First-principles data

DFT (r2SCAN) predicts that Sr2Ga7Ge [P-4m2] has a Sr-4d N(EF) per eV per Sr atom of 0.13, a Ga-4s N(EF) per eV per Ga atom of 0.039, a Ga-4p N(EF) per eV per Ga atom of 0.16, a Ge-4s N(EF) per eV per Ge atom of 0.068 and a Ge-4p N(EF) per eV per Ge atom of 0.19. DFT (r2SCAN) predicts that TaNb14Sb [P4/mmm, No. 123] has a Ta-5d N(EF) per eV per Ta atom of 0.94, a Nb-4d N(EF) per eV per Nb atom of 0.99, a Sb-5s N(EF) per eV per Sb atom of 0.14 and a Sb-5p N(EF) per eV per Sb atom of 0.22. DFT (r2SCAN) predicts that LaNi4Au [F-43m, No. 216] has a La-5d N(EF) per eV per La atom of 0.37, a La-4f N(EF) per eV per La atom of 0.061, a Ni-3d N(EF) per eV per Ni atom of 0.90 and an Au-5d N(EF) per eV per Au atom of 0.061. DFT (r2SCAN) predicts that LaNi2 [I41/amd, No. 141] has a La-5d N(EF) per eV per La atom of 0.54, a La-4f N(EF) per eV per La atom of 0.044 and a Ni-3d N(EF) per eV per Ni atom of 0.76. DFT (r2SCAN) gives Y2Rh2Zn [C2/c] an Y-4d N(EF) per eV per Y atom of 0.57, a Rh-4d N(EF) per eV per Rh atom of 0.33 and a Zn-3d N(EF) per eV per Zn atom of 0.013. DFT (r2SCAN) gives Y2PtAu3Al4 [P-4m2, No. 115] an Y-4d N(EF) per eV per Y atom of 0.80, a Pt-5d N(EF) per eV per Pt atom of 0.32, an Au-5d N(EF) per eV per Au atom of 0.090 and an Al-3p N(EF) per eV per Al atom of 0.36. DFT (r2SCAN) gives Ti2CoIr2CuAl2 [P-4m2] a Ti-3d N(EF) per eV per Ti atom of 0.88, a Co-3d N(EF) per eV per Co atom of 0.44, an Ir-5d N(EF) per eV per Ir atom of 0.39, a Cu-3d N(EF) per eV per Cu atom of 0.27 and an Al-3p N(EF) per eV per Al atom of 0.37. DFT (r2SCAN) predicts that Pt2Cu3Zn6 [P1, No. 1] has a Pt-5d N(EF) per eV per Pt atom of 0.19, a Cu-3d N(EF) per eV per Cu atom of 0.071 and a Zn-3d N(EF) per eV per Zn atom of 0.007. r2SCAN+rVV10 gives La6GeTe5 [C2/m] a La-5d N(EF) per eV per La atom of 0.78, a La-4f N(EF) per eV per La atom of 0.14, a Ge-4s N(EF) per eV per Ge atom of 0.002, a Ge-4p N(EF) per eV per Ge atom of 0.097, a Te-5s N(EF) per eV per Te atom of 0.003 and a Te-5p N(EF) per eV per Te atom of 0.064. r2SCAN+rVV10 gives RbAmSe4 [P4/nbm, No. 125] an Am-6d N(EF) per eV per Am atom of 0.090, an Am-5f N(EF) per eV per Am atom of 1.39 and a Se-4p N(EF) per eV per Se atom of 0.15. DFT (r2SCAN) predicts that RhSe2 [Pnnm] has a Rh-4d N(EF) per eV per Rh atom of 0.98 and a Se-4p N(EF) per eV per Se atom of 0.56. DFT (r2SCAN) predicts that LaTi4N6 [Cmcm, No. 63] has a La-5d N(EF) per eV per La atom of 0.083, a La-4f N(EF) per eV per La atom of 0.065, a Ti-3d N(EF) per eV per Ti atom of 0.45 and a N-2p N(EF) per eV per N atom of 0.060. DFT (r2SCAN) gives Ba5SrAg3 [C2/m, No. 12] a Ba-5d N(EF) per eV per Ba atom of 1.20, a Sr-4d N(EF) per eV per Sr atom of 0.80 and an Ag-4d N(EF) per eV per Ag atom of 0.033. DFT (r2SCAN) predicts that Mn4Co11Ge5 [R-3m, No. 166] has a Mn-3d N(EF) per eV per Mn atom of 0.28, a Co-3d N(EF) per eV per Co atom of 0.43, a Ge-4s N(EF) per eV per Ge atom of 0.030 and a Ge-4p N(EF) per eV per Ge atom of 0.18. r2SCAN+rVV10 gives Tl4VSe4 [I-42m, No. 121] a Tl-6s N(EF) per eV per Tl atom of 0.026, a Tl-6p N(EF) per eV per Tl atom of 0.044, a V-3d N(EF) per eV per V atom of 1.22 and a Se-4p N(EF) per eV per Se atom of 0.17. DFT (r2SCAN) predicts that delta-Pd2Al3 has a Pd-4d N(EF) per eV per Pd atom of 0.13 and an Al-3p N(EF) per eV per Al atom of 0.22.